HSE12 predicts that Sb substituting for Se in Co3Se4 [I41/amd] (1 in 16) (remark: doubtful: the run may have ended in a false, metastable or unconverged electronic or spin state) has a density of states within about 0.4 eV of the Fermi level of 0.265 states/eV per atom. r2SCAN+SOC gives a scandium-on-zirconium substitution (next to 8 In, 1 Mg and 3 Zr) in MgZr$_{5}$In$_{6}$ [P$\bar{1}$, no. 2] (1 out of 10) a density of states within about 0.4 eV of the Fermi level of 0.550 states/eV per atom. GFN1-xTB (tight binding) predicts that a neutral S vacancy (site 5 of 5) in Pt5S5Se4Te [P3m1] (45-atom cell) has a density of states within about 0.4 eV of the Fermi level of 0.311 states/eV per atom. HSE06 predicts that Co$_{3}$Ru$_{3}$Ge$_{2}$Si [P$\bar{6}$2m, no. 189] (remark: doubtful: it relaxed to a cell whose proportions differ from the given one's by over 8%) has a density of states within about 0.4 eV of the Fermi level of 0.324 states/eV per atom, a spin polarisation near the Fermi level of -8.91 %, a largest spin moment on one atom of 2.171 μB and an energy of mixing from Ru6Ge2Si and Co6Ge2Si in the P-62m structure of -235.2 meV/atom.